Simulation summary

Formula	Symmetry	System	Functional	Remark	Result
(10-10) Ge2Hf3SiTi3 surface	No. 189	18.1 Å thick film	optB88-vdW	doubtful: it includes the strain energy of another functional's geometry	surface formation energy 2.30 J m-2
C3PZr4	No. 166	-	DFT (PBEsol)	without LO-TO splitting	highest phonon wavenumber at q = 0 (without LO–TO splitting) 616 cm^-1
Ir4Pd5	No. 139	-	r2SCAN-L	-	DOS within ~0.4 eV of E_F 1.424 states/eV per atom
(100) BeSe4Zn3 surface	No. 121	13.8 Å thick film	WC	doubtful: it includes the strain energy of another functional's geometry	surface formation energy 1.24 J m-2
As4PdPt	No. 14	-	optB88-vdW	doubtful: it includes the strain energy of another functional's geometry	E_f -0.28 eV per atom
CCoLa	No. 14	-	HSE12s+SOC	doubtful	theoretical energy band gap 0.27 eV
ordered Ta0.25Nb0.75As0.25P0.75	No. 8	neutral As on the Nb site (As_Nb) (site 1 of 6), 32-atom host supercell	DFT (PBEsol)	-	DOS within ~0.4 eV of E_F 0.352 states/eV per atom
AsGa7P4Sb2	No. 8	neutral vacancy on the Ga sublattice (V_Ga) (site 2 of 7), 28-site supercell, all Δμ = 0 relative to the elemental phases	rMS-RPBEl	doubtful: it includes the strain energy of another functional's geometry	defect formation enthalpy ΔH_f 3.49 eV
La2LiMgRh2Si4	No. 21	-	rev-vdW-DF2	-	mean atomic volume 18.3 Å^3/atom
AlGa2Hf2	No. 127	-	r2SCAN+SOC	-	DOS within ~0.4 eV of E_F 0.413 states/eV per atom
N7Sc4Y3	No. 166	neutral vacancy on the Y sublattice (V_Y) (site 2 of 2), 42-site supercell, all Δμ = 0 relative to the elemental phases	DFT (r2SCAN)	-	defect formation enthalpy ΔH_f 9.21 eV
AlGaMgS2SeTe	No. 1	-	DFT (PBEsol)	-	transverse acoustic velocity v_T in polycrystalline form 2.252 km/s; Debye temperature derived from elastic moduli 255.7 K